Task: estimate the MACE-MPA-0 (machine-learned potential) result for Ti3NbCo8 in R3m, No. 160 (-1.5% (11-20) biaxial strain).
Answer: energy relative to the unstrained cell 5.355 meV/atom and mean in-plane stress, positive in tension -4.650 GPa